First-principles data

Q: What does r²SCAN+rVV10 give for wurtzite Al0.75Sc0.25N with In on 16.7% of the cation sites (stress-free, one quasi-random Al28Sc12In8N48 cell) (remark: this method missed its lab check)?
A: The thickness-extensional coupling factor squared, k_t² is 12.5 %.

Task: estimate the DFT-LDA result for wurtzite GaN with Ca on 8.33% of the cation sites and Zr on 8.33% of the cation sites ((0001) film at 0% biaxial strain, one quasi-random Ga40Ca4Zr4N48 cell) (remark: not checked against measurements).
Answer: thickness-extensional coupling factor squared, k_t² 4.1 %